Computed values

compound  space group  system  functional  remark  formation energy at the VBM for charge state -1 [eV]
Mo1 Se4 W1  No. 187  substitutional Gd on the W site (Gd(W)), growth conditions giving the lowest defect formation energy  r2SCAN+rVV10 with HSE06 band edges  further charges may be stable  4.14